DFT-r2SCAN gives Fe2Pd7Pt2 (P-1) an occupation n_3d per Fe atom of 6.3, a band center ε_3d − E_F of occupied Fe states of -3.94 eV, an occupation n_4d per Pd atom of 9.3, a band center ε_4d − E_F of occupied Pd states of -2.82 eV, an occupation n_5d per Pt atom of 9.0 and a band center ε_5d − E_F of occupied Pt states of -3.24 eV.